Computed values

* ordered Sn₀.₅GeSi₁.₅N₄ (space group Imm2), O at the N position (O_N) (next to 2 Ge and 2 Si), 1 in every 16 substituted: DFT-r2SCAN lattice parameter a 5.735 Å, b 5.809 Å, c-axis length 8.199 Å, average distance from the dopant site to its 4 nearest neighbors 2.094 Å, volume change per atom 1.441 %
* Cr3Si (space group Pm-3n), Fe substituting for Si, 25% Fe: optB88-vdW density of electronic states g(E) within roughly 0.4 eV on either side of the Fermi level 0.883 states/eV per atom, spin polarization near the Fermi level 1.63 %, net μ_spin per cell 2.18 μB, largest local magnetic moment (spin contribution) 1.548 μB
* Cu7Al3 (space group C2/m), (110) surface, 14.3 Å film: rMS-RPBEl (remark: doubtful: it includes the strain energy of another functional's geometry) surface energy 1.6 J m-2
* (10-10)-oriented ordered Cs₀.₂₅Rb₀.₇₅Au surface (space group R-3m), film thickness 8.3 Å: DFT-PBEsol ionization potential 3.4 eV